Computed values

At the DFT (r2SCAN) level, ZrCu4In (F-43m) shows a distance between nearest copper atoms of 2.48 angstrom, a dNN(Cu–In) of 2.92 angstrom and a dNN(Zr–Cu) of 2.92 angstrom.
At the DFT (r2SCAN) level, Ca2Au2Hg3 (Cmmm) shows a colour parameter L* of 85, a CIELAB a* (+ red, − green) of 0.00, a b* value of 2 and a CIELAB chroma of 2.
At the DFT (r2SCAN) level, beta-RuP4 shows an average Bader charge of Ru of 0.18 e and an average Bader charge of P of -0.04 e.
According to r2SCAN+rVV10, KCaScCl6 (P-31c) has an average Bader charge of K of 0.88 e, an average Bader charge of Ca of 1.60 e, an average Bader charge of Sc of 2.03 e and an average Bader charge of Cl of -0.75 e.
At the DFT (r2SCAN) level, MnFe3S4 (P-43m) shows a θCW of -2030 K.
At the r2SCAN+rVV10 shifted to the HSE06 gap level, C15H12N4S (P-1) shows a n (λ = 589 nm, E at 27° to b) of 1.64, a real part of the refractive index at 589 nm with the electric field 54° off the a axis of 1.82 and an index of refraction at 589 nm for light polarized 18° from the c-axis of 2.18.
At the r2SCAN+rVV10 shifted to the HSE06 gap level, C10H11FeN4O3S (P-1) shows a real part of the refractive index at 589 nm with the electric field 34° off the a axis of 1.75, a n (λ = 589 nm, E at 17° to b) of 1.95 and an index of refraction at 589 nm for light polarized 46° from the c-axis of 2.27.
At the DFT (r2SCAN) level, UPtAl (P-62m) shows a dNN(Pt–Al) of 2.64 angstrom and a dNN(U–Pt) of 2.95 angstrom.